formula & space group & functional & remark & total magnetic moment per atom [Bohr magnetons per atom] \\
\hline
rhombohedral MgBi$_{2}$ & R$\bar{3}$m & r2SCAN+rVV10 & - & 0.0 \\
monoclinic BaCaTaN$_{3}$ & P2$_{1}$ & r2SCAN & - & 0.0 \\
CaCu2Si2 & I4/mmm & r2SCAN+rVV10 & - & 0.0 \\
C11b NbSi$_{2}$ & - & PBEsol & - & 0.0 \\
InV7O18 & P-1 & r2SCAN+U & the magnetic order is undecided & 0.1 \\
cubic NiZnAs & F$\bar{4}$3m & r2SCAN & - & 0.0 \\
monoclinic K$_{2}$Ti$_{3}$O$_{7}$ & P2$_{1}$/m & r2SCAN+U & - & 0.0 \\
CaZrS3 & Pnma & HSE06+D3 & - & 0.0 \\